First-principles data

Q: What does r2SCAN+rVV10 give for wz-AlN:Ca,Si with 8.33% Ca and 8.33% Si as percentages of all cation sites ((0001) thin film under 0% biaxial strain, one quasirandom Al$_{40}$Ca$_{4}$Si$_{4}$N$_{48}$ supercell) (remark: not checked against measurements)?
A: The ε$_{⊥}$^S (static, E ⊥ c) is 8.39 and the ε$_{33}$^S (static) is 9.95.